[LDA] Cr2 N2 Nb1 W1(1 1 0) slab (#99), 8.5 Å thick film (remark: doubtful): vacuum work function = 4.30 eV
[LDA] hexagonal close-packed elemental rhodium(0001) slab, 15.2 Å thick film: vacuum work function = 5.63 eV; vs lab value: Rh (fcc, Fm-3m): work function 4.98 eV (298 K)